{"compound": "Sc3Cu2Al intermetallic", "space_group": "P4/mmm", "system": "neutral Al on the Cu site, supercell of 24 atoms", "method": "r²SCAN", "mean outward shift of the defect site's first shell of neighbours [Å]": 0.058, "largest shift of a host atom [Å]": 0.234}
{"compound": "PtNi3Al4 intermetallic", "space_group": "I4/mmm", "system": "(100) surface plane, d_slab = 6.2 Å", "method": "HSE", "calculated band gap [eV]": 0.00}
{"compound": "LaAuS2 (lanthanum gold sulfide)", "space_group": "Pbcm", "system": "Zr incorporated on the La sublattice, sublattice concentration 1/8", "method": "SevenNet-l3i5 (machine-learned potential)", "substitution energy [eV]": 2.36}
{"compound": "SbGaSe2Te", "space_group": "Pm", "system": "sheet, 1 layer", "method": "r2SCAN+D3(BJ)", "remark": "doubtful", "electron affinity [eV]": 4.90}
{"compound": "La6Ag5Al intermetallic", "system": "(010)-oriented film, slab thickness ca. 8 Å, Miller indices {110} referred to the underlying cubic lattice", "method": "HSE12s", "work function [eV]": 3.01}
{"compound": "YInBi2 intermetallic", "system": "(110)-oriented film, approximately 9 Å thick", "method": "MS0", "remark": "doubtful", "density of states within about 0.2 eV of the Fermi level [states/eV per atom]": 0.468}
{"compound": "La2GeS5", "space_group": "Pbam", "method": "HSE", "calculated gap between filled and empty levels [eV]": 0.000}
{"compound": "Sn2GeS2Se4", "system": "2D form", "method": "DFT-LDA", "ionization energy [eV]": 6.12}